We ran MACE-MPA-0 (machine-learned potential) on ordered Hg₀.₅Zn₀.₅Se₀.₅S₀.₅ (space group Cc) (uniaxial [010] strain of -2.4%) and found that its volume is 24.9 Å^3/atom. When RbNa₂F₃ (space group Immm) is calculated with GGA-PBEsol, the volume is 16.1 Å^3/atom. When PbCd₃Te₄ (space group Cm) is calculated with PET-OMAD-S (machine-learned potential), the volume is 34.3 Å^3/atom. We ran AM05 on Li₂GeSe₂Te (space group Imm2) (biaxial ε∥ = +1.5%, (001) plane) and found that its volume is 26.1 Å^3/atom. When MoPd (space group Pmma) is calculated with rev-vdW-DF2, the volume is 15.2 Å^3/atom. We ran rVV10 on BiAsSe (space group C2/m) and found that its volume is 29.0 Å^3/atom. We ran r²SCAN+rVV10 on AgLaZnIn₂ (space group I4mm) and found that its volume is 23.2 Å^3/atom. When CrAu₅ (space group P2/m) is calculated with r2SCAN meta-GGA (remark: not the ground state), the volume is 17.2 Å^3/atom. We ran PET-MAD-S 1.6 (machine-learned potential) on ScAlN2 (space group P-4m2) (at 4.5 GPa) and found that its volume is 12.1 Å^3/atom. We ran HSE06 hybrid DFT on Ge₃Si₂C (space group P3m1) (biaxial ε∥ = -0.5%, (101̄0) plane) and found that its volume is 18.0 Å^3/atom. We ran HSE06 hybrid DFT on Sc₄InSiC₂ (space group P6̄m2) and found that its volume is 17.4 Å^3/atom. When InB₃N₂Sb₂ (space group P4̄m2) is calculated with GGA-PBEsol, the volume is 13.9 Å^3/atom.